Computed values

A nanosheet of TaSe2 (uniaxial strain of +1.5% parallel to the shortest primitive vector) was studied in PBEsol, where its WF equals 5.45 eV.